Simulation summary

compound & system & method & remark & energy of the reaction-path starting point relative to the neutral dangling bond and H2O at infinite separation [eV] \\
\hline
silicon dangling bond backed by one germanium, one oxygen and one silicon atom near the interface of HfO2/SiO2 on Si0.75Ge0.25(001) strained to the silicon lattice & 0.6 Å into the Si0.75Ge0.25 from interface 1, the upper (001) face of Si0.75Ge0.25 against SiO2, total charge 0, reaction: Si• + H2O → Si-OH + H & HSE06 & one path at one site in one model; the released atom ends up bonded, not free; an end point may not be fully relaxed; the path dips below its start; not checked against measurements & 0.09 \\
Ga dangling bond back-bonded to three N atoms near the interface of SiO2 on the polar faces of Al0.25Ga0.75N & 0.6 Å into the Al0.25Ga0.75N from interface 1, the metal face, (0001), of Al0.25Ga0.75N against SiO2, total charge 0, reaction: among the atoms of Ga• + H2O, a step that breaks Ga-O and O-H and forms Al-O, Ga-H, Ga-O and Ga-O & RPBE & one path at one site in one model; may include a change elsewhere in the stack; the reactants have a lower arrangement; not checked against measurements & -0.51 \\